formula, symmetry, system, functional, remark, result
tetragonal hafnium tungsten silicide (Hf₂WSi₂), P4/mbm, "(100)-oriented surface, 6.6 Å thick layer", HSE, doubtful: it includes the strain energy of another functional's geometry, γ_surf 2.87 J/m²
tetragonal barium bismuth oxide (Ba₇Bi₃O₂), I4/mmm, -, r²SCAN, -, density of states N(E) averaged over approximately EF ± 0.4 eV 0.458 states/eV per atom
rhombohedral Cd₂Hg₃S₂Te₃, R3m, "(112̄0)-oriented surface, 8.8 Å thick layer", HISS, -, theoretical electronic band gap 1.90 eV
TiPt2Zn2, C2/m, "(110) surface, 9.8 Å film", HSE, -, theoretical electronic band gap 0.00 eV